First-principles data

We ran rev-vdW-DF2 on the band of the bend of CH bonded to two C (mixed with the motion of the slab's own bonds; the 7th highest in wavenumber of 7 such; one mode per cell) at the reacting site after the step O-H* + SiPh(OMe)3 → O-SiPh(OMe)2* + MeOH on α-cristobalite SiO2(101) with a single-silanol density of 4.9 nm⁻² (cell covering 1.6 square nanometres) (remark: such values missed their lab check in r2SCAN+rVV10; the product may have lower forms; less sure, as it couples to atoms that were held) and found that its harmonic wavenumber is 694 cm-1. We ran DFT (r2SCAN) on cubic silicon (space group Fd-3m) (tensile axis ∥ [100], all other σij = 0) and found that its volume change (at 1% tensile strain) is 0.5 %, its volume change (at 2.5% tensile strain) is 1.2 %, its volume change (at 5% tensile strain) is 2.5 %, its volume change (at 7.5% tensile strain) is 3.9 %, its volume change (at 10% tensile strain) is 5.4 % and its volume change (at 12.5% tensile strain) is 7.0 %. When a Ga atom (bonded to 3 O; to 4 O without the defect; 1.80 Å from the defect) at an O vacancy (charge 0; the missing O was bonded to 2 Ga and 1 Zn; nearest metals Zn at 1.6 Å, Ga at 1.8 Å, Ga at 1.8 Å, Zn at 3.2 Å and In at 3.4 Å) in amorphous InGaZnO4 (cooled at 270 K/ps) is calculated with DFT (r2SCAN) (remark: not checked against measurements; a learned potential made the glass; with the core hole its sign may differ), the initial-state Ga 1s binding-energy shift (relative to its element's mean in the defect-free film) is 0.29 eV and the initial-state Ga 1s binding-energy shift (relative to the same atom without the defect) is 0.50 eV. We ran r²SCAN+rVV10 on SiMe4 adsorbed on amorphous HfO2 with 6.7 OH per nm² (molecular adsorption, coverage 0.84 nm⁻²) (remark: one small patch, and a learned potential made the glass) and found that its net Bader charge on the adsorbate is 0.01 e and its vacuum level shift on adsorption is -0.03 eV. We ran r²SCAN ΔSCF on r²SCAN+rVV10 geometries on a C atom (bonded to 3 H and N; one of 4 alike) of intact adsorbed W(NtBu)2(NMe2)2 on bare α-Al2O3 (0001) substrate (adsorbed at a surface density of 0.73 × 10¹⁴ per cm²) (remark: not checked against measurements) and found that its core-level C 1s binding-energy shift (relative to C bonded to 3 H and N in gaseous W(NtBu)2(NMe2)2) is -0.02 eV, its initial-state part of the C 1s shift (relative to C bonded to 3 H and N in gaseous W(NtBu)2(NMe2)2) is 0.88 eV and its final-state (screening) part of the C 1s shift (relative to C bonded to 3 H and N in gaseous W(NtBu)2(NMe2)2) is -0.90 eV. When CrB-type nickel monoboride is calculated with PBEsol + Boltzmann transport (remark: the same calculation in r2SCAN missed its lab check), the phonon-limited resistivity at 295 K (along a) is 12.3 μΩ cm, the phonon-limited resistivity at 295 K (along b) is 9.73 μΩ cm, the phonon-limited resistivity at 295 K (along c) is 8.22 μΩ cm and the phonon-limited resistivity at 295 K (averaged over directions) is 9.80 μΩ cm. We ran PBEsol ΔSCF on r²SCAN+rVV10 geometries on an F atom (bonded to Si, and to Ru of the surface) of intact adsorbed SiMe3F on bare Ru(0001) (coverage 0.99 per nm²) (remark: its lab check passed, but had no case like this; at best metastable, as a reacted form is lower) and found that its core-level F 1s binding energy (from the Fermi level, calibrated to one measured line) is 685.82 eV. We ran r²SCAN+rVV10//rev-vdW-DF2 on SiHN(C(CH3)(NCH3))(CH3) adsorbed on Rh(111) (remark: the same calculation in rev-vdW-DF2 missed its lab check; some starts fell apart, so it may be short-lived; the slab's lower magnetic state isn't used) and found that its formation energy (against CH4(g), NH3(g), SiH4(g) and H2(g)) is 1.42 eV. When AlBr2I_ads → AlBr2_ads + I_ads on aluminum-terminated Al3Ti(110) is calculated with RPBE//rev-vdW-DF2 (remark: no saddle was found on the path), the energy of the proposed path's top above the adsorbed reactant is 0.04 eV and the energy of the proposed path's top relative to the gas-phase reactant is -1.26 eV. We ran HSE06+D3(BJ)//r²SCAN+rVV10 on Mo_6 cluster on the clean MgO(100) surface (unreacted with the surface) (remark: the same calculation in r2SCAN+rVV10 missed its lab check; the program warned about an electronic state; the flat form isn't level) and found that its energy of the heaped or upright form less the flat-lying form is -0.69 eV. When SiHI adsorbed on Ni-terminated δ-Ni2Si(100) (axes b < a < c) is calculated with rev-vdW-DF2, the shortest bond from adsorbate Si to surface Ni is 2.19 Å, the shortest bond from adsorbate Si to surface Si is 2.89 Å, the shortest bond from adsorbate I to surface Ni is 2.56 Å, the Si-H bond length within the adsorbate is 1.50 Å and the Si-I bond length within the adsorbate is 2.90 Å. We ran transition-state theory on r²SCAN+rVV10 on the reaction Hf(NMe2)4 → C8H23HfN4* + H* (by C-H scission; Hf(NMe2)4 = tetrakis(dimethylamido)hafnium) at a full inhibitor layer of hexafluoroacetylacetone (enol) (bound by Hhfac → C5HO2F6* + ½ H2; 2.7 per nm²) on Cu (111), bare (lateral cell area 1.48 nm², under 10 Pa of gas) (remark: not checked against measurements; the inhibitors move aside, over an unknown barrier; with estimated vibrations) and found that its Arrhenius activation energy of the reaction from the adsorbed state (250 °C) is 0.81 eV, its log10 of the prefactor of the reaction from the adsorbed state in s⁻¹ (250 °C) is 9.9, its log10 of the rate constant of the reaction from the adsorbed state in s⁻¹ (250 °C) is 2.1, its log10 of the reverse rate constant in s⁻¹ (250 °C) is 8.9 and its log10 of the reaction probability per collision (250 °C) is -11.9. We ran r²SCAN+rVV10 on a C atom (in CH3; bonded to 3 H, and to Si of the surface) of reacted AlMe2Cl (split into CH3AlCl (on Ni and Si) and CH3 (on Si)) on NiSi(010) (clean surface, Pnma indexing, b = shortest axis) (adsorbed at a surface density of 0.89 × 10¹⁴ per cm²) (remark: the thin slab distorts; the surface is metastable, as it has a lower form; other products may be lower) and found that its bond length C-H is 1.09 Å, its bond length C-Si (to the surface) is 1.89 Å and its height above the adsorbate-free surface's top heavy atom is 2.0 Å. When a single Mo adatom on bare RuAl(110) is calculated with r²SCAN+rVV10 (remark: this method missed its lab check on barriers; the slab's magnetism may be an artefact), the hopping diffusion barrier in the easiest direction is 1.309 eV. When tetragonal Ti2Rh (space group I4/mmm) (J ⟂ [010] within the (100) surface plane, single crystal, Fuchs-Sondheimer-type diffuse surfaces with p = 0) is calculated with r²SCAN + a Boltzmann size-effect model (remark: not checked against measurements; its bulk resistivity comes from a calculation that missed its lab check), the square-wire resistivity at 295 K (5 nm wide) is 74.0 μΩ cm, the square-wire resistivity at 295 K (10 nm wide) is 44.3 μΩ cm and the square-wire resistivity at 295 K (20 nm wide) is 29.3 μΩ cm. When gaseous ZnFCl (name: chlorofluorozinc) is calculated with ωB97X-D3(BJ), the Zn-F distance is 1.744 Å, the Zn-Cl distance is 2.075 Å and the Cl-Zn-F angle is 180 degrees.